First-principles data

When trigonal MoNbSeTe3 in P3m1, No. 156 is calculated with optB86b-vdW, the density of states within about 0.2 eV of the Fermi level is 0.629 states/eV per atom.

We ran HSE03 on Ta4Mo in R-3m and found that its calculated band gap is 0.0 eV.

We ran HSE06+BSE on monoclinic GeNb2O8Sr in C2/m, No. 12 and found that its binding energy of the lowest direct exciton is 1.180 eV, its energy of the lowest bright exciton is 4.676 eV and its refractive index at 589 nm with excitons is 1.917.

When monoclinic Co3Fe2Ni in C2/m, No. 12 is calculated with GGA-PBEsol, the volume is 11 Å³/atom.

We ran MACE-MPA-0 (machine-learned potential) on orthorhombic CaS2 in Immm, No. 71 and found that its lowest optical phonon at the zone centre (negative if imaginary) is 131.9 cm⁻¹.

When tetragonal CsOSbSr2 in P4/mmm, No. 123 is calculated with GGA-PBEsol (remark: without LO-TO splitting), the top optical phonon is 316 cm-1.

When Cd2Zn2S3Se in R3m is calculated with r2SCAN+D4, the hole mass (harmonic mean over directions) is 0.372 m_e.

We ran GGA-PBEsol on triclinic ordered Zn0.75Cd0.25S0.25Se0.5Te0.25 in P1, No. 1 (remark: doubtful) and found that its mean electronic relative permittivity is 7.736 and its long-wavelength refractive index (mean over directions) is 2.781.